DFT results

r2SCAN+rVV10 predicts that a free-standing (0001) film of 2 cation layers cut from wurtzite (P63mc) GaN (2×2 cell, with 3 × (OH⁻ added on the positive face and H⁺ added on the negative face) per 35 Å² cell) (remark: not checked against measurements) has a ratio of mid-film to bulk polar displacement along the bulk polar direction of 100 %, a modulus of the in-plane polar displacement uIP (cations relative to anions, slab centre) of 0.008 Å and a polar cation shift u⊥ w.r.t. anions (film center, toward the + face) of 0.637 Å.

r2SCAN+rVV10 predicts that Mo(CO)6 adsorbed on a full inhibitor layer of hexanethiol (bound by HexSH → C6H13* + S* + ½ H2; 2.6 per nm²), less one molecule per cell, on clean molybdenum (110) surface (surface cell area 1.54 nm²) (remark: not checked against measurements; the adsorbed molecule has taken so much charge that it has all but reacted) has an energy change on adsorption of the intact molecule (negative if bound) of -4.94 eV.

transition-state theory on rev-vdW-DF2//r2SCAN+rVV10 gives the reaction C2H5O* + H2 → EtOH + H* at a full inhibitor layer of ethanol (bound by EtOH + OH* → C2H5O* + H2O; 5.9 per nm²) on a-HfO2 with an OH site density of 6.7 sites/nm² (1.19 nm² surface unit cell, gas-phase pressure of 10 Pa) (remark: r2SCAN+rVV10 missed its lab check on layers' densities and losses; one patch of a glass that a learned potential made; the reference surface relaxed to a lower form) an Arrhenius activation energy of the reaction from the adsorbed state at 250 °C of 1.15 eV, a log10 k_fwd (k_fwd in s⁻¹, adsorbed reactant) at 250 °C of 0.6, a log10 of the rate constant of the reverse reaction in s⁻¹ at 250 °C of 12.6, an Arrhenius activation energy of the gaseous product's desorption step, 250 °C of 0.47 eV, a lg(k_des/s⁻¹) for gaseous product desorption, T = 250 °C of 12.8 and a log10 of the probability of reaction per gas-surface collision at 250 °C of -13.7.

PW6B95-D3(BJ)//ωB97X-D3(BJ) gives the reactant complex of the gas-phase abstraction Ru(C6H6)(chd) + OH → Ru(cyclo[CH2CHCHCHCHCH])(C6H6) + H2O (doublet; chd: 1,3-cyclohexadiene) (remark: not checked against measurements) a relative enthalpy at 298 K (vs. separated reactants) of -138.7 kJ/mol.

r2SCAN+rVV10 with HSE06 band edges gives ruthenium incorporated on the arsenic sublattice (Ru_{As}) in monoclinic As2 Se3 (C2/m, No. 12) (4i Wyckoff site, 6 Se neighbours, mean distance 2.68 Å) (remark: a further charge may be stable; this method missed its lab check) a highest thermodynamically stable charge state of 1 e.

HSE06 on r2SCAN+rVV10 geometries predicts that Mg-substituted Pbca Hf0.5Zr0.5O2 (antipolar orthorhombic), Mg/(all cations) = 3.12%, compensating O vacancy site fraction = 1.56% (film constrained in plane to the (111) net of the polar phase, biaxially strained by +2%, own lowest-energy orientation, alloy modeled by one Zr16Hf15MgO63 SQS) (remark: not checked against measurements) has a relative energy with respect to the ferroelectric Pca2_1 film of 4.5 meV per formula unit.

HSE06 ΔSCF on r2SCAN+rVV10 geometries predicts that a C atom (in CO; bonded to O, and to O and In of the surface) of reacted CO (turned into CHO2 (with OH from the slab, on In and Zn)) on InGaZnO4 (amorphous, 6.9 surface OH per nm²) (adsorbed at a surface density of 0.86 × 10¹⁴ per cm²) (remark: not checked against measurements; one small patch, and a learned potential made the glass; the surface is metastable, as it has a lower form; other products may be lower; less sure, as electrons probably drifted into a level that the hole pulls down) has a C 1s BE shift (reference: C attached to O in CO vapor) of -3.32 eV.

GGA-PBEsol gives the band of the O-H stretch of hydrogen-bonded OH bonded to two Al (the 2nd highest in wavenumber of 3 such; one mode per cell) at the reacting site after the step O-H* + SiMe3Cl → O-SiMe3* + HCl on hydroxylated α-Al2O3(0001) surface with 15.3 bridging OH groups per nm² (1.4 nm² surface cell) (remark: not checked against measurements; the product may have lower forms) an out-of-plane IR intensity per cell of 0.0 km/mol.